Calculated properties

Task: estimate the r2SCAN+rVV10 result for the Ag_Pd defect in palladium diselenide (P2_1/c, No. 14) (1 out of 12) (remark: doubtful: it includes the strain energy of another functional's geometry).
Answer: substitutional energy 1.35 eV

Q: What does DFT (r2SCAN) give for Ba2SrReO6 (C2/m)?
A: The formation energy from the elements is -2.69 eV per atom.

Task: estimate the DFT (r2SCAN) result for the (110) face of MgTiIrAl (F-43m, No. 216) (4.4 Å thick film).
Answer: ionization potential 4.17 eV

Task: estimate the HISS result for the (11-20) face of OsTlO3 (R-3, No. 148) (8.2 Å thick film).
Answer: electron affinity (EA) 4.72 eV

Q: What does hybrid DFT (HSE06) give for the Bi_Zr defect in scheelite zirconium germanate (1 out of 8)?
A: The calculated largest eigenvalue gap in the neighborhood of the Fermi level is 3.842 eV and the calculated HOMO-LUMO energy gap ΔE_HL is 0.000 eV.

Task: estimate the DFT (r2SCAN) result for the (010) face of ordered MoSi0.5Ge1.5 (Cm, No. 8) (4.9 Å thick film).
Answer: mean nearest-neighbour distance 2.495 Å, vertical distance between the film's topmost and bottommost nuclei 3.701 Å and shortest interatomic distance d_min 2.329 Å

Q: What does DFT (r2SCAN) give for the Sb_Cr defect in chromium nitride (I4/mmm, No. 139) (1 out of 16)?
A: The density of states within about 0.4 eV of the Fermi energy is 0.194 states/eV per atom, the spin polarization around the Fermi energy is -10.65 %, the total magnetic moment per cell is 2.449 μB and the largest single-site spin moment (m_max) is 2.596 μB.

Q: What does PET-OMat-S (machine-learned potential) give for NbMn4P2 (P4_2/mnm, No. 136)?
A: The Voigt–Reuss–Hill shear modulus is 115.1 GPa, the E_Hill is 291.3 GPa, the elastic tensor component C11 is 326.2 GPa, the elastic tensor component C12 is 145.2 GPa, the elastic tensor component C13 is 138.2 GPa and the elastic tensor component C33 is 372.7 GPa.

Q: What does hybrid DFT (HSE06) give for the Cu_Zn defect (site 5 of 5) in Mg2Zn5S6Se (R3m, No. 160) (1 out of 15) (remark: doubtful: the run may have ended in a false, metastable or unconverged electronic or spin state)?
A: The calculated largest eigenvalue gap in the neighborhood of the Fermi level is 2.589 eV, the calculated HOMO-LUMO energy gap ΔE_HL is 0.000 eV, the total magnetic moment per cell is 0.000 μB and the largest single-site spin moment (m_max) is 0.076 μB.

Q: What does PBEsol+DMFT give for the B_O defect in CdI2-type nickel dioxide (1 out of 18)?
A: The largest lasting magnetic moment of any d shell in the paramagnetic regime is 0.887 μB and the largest instantaneous d-shell magnetic moment is 1.412 μB.

Task: estimate the DFT (PBEsol) result for the (100) face of PtPd6Ag2 (C2/m, No. 12) (4.1 Å thick film).
Answer: density of states within about 0.2 eV of the Fermi energy 2.090 states/eV per atom

Task: estimate the DFT (LDA) result for Hg2Zn3CdS2Se4 (P1, No. 1).
Answer: volume 23.5 Å³/atom